crystal & space group & system & functional & remark & substitution energy E$_{sub}$ [eV] \\
\hline
W$_3$MoSe$_7$Te & Pm, monoclinic & sulfur dopant on a selenium site (SSe) (site 5 of 7), 1-in-28 replacement & HSE06+D3(BJ) & - & -0.52 \\
Ca$_3$Ru$_4$Ge$_4$ & I$\bar{4}$3m, cubic & silicon dopant on a germanium site (SiGe), 1-in-12 replacement & PBEsol & - & -0.42 \\
Fr2NaTlCl6 & Fm-3m & Li substituting for Na, 1 in 4 & HSE06 & - & 0.26 \\
cinnabar (mercury sulfide) & - & niobium dopant on a mercury site (NbHg), 1-in-12 replacement & rVV10 & doubtful & -0.10 \\